beta-WP2, zinc dopant on a tungsten site (ZnW), 1 of 12 replaced by DFT (PBEsol) → ΔE_sub 2.96 eV
rhombohedral Ba3SeO6 (R-3), strontium dopant on a barium site (SrBa) (6-fold site), 1 of 9 replaced by LAK (remark: doubtful: it includes the strain energy of another functional's geometry) → ΔE_sub -0.79 eV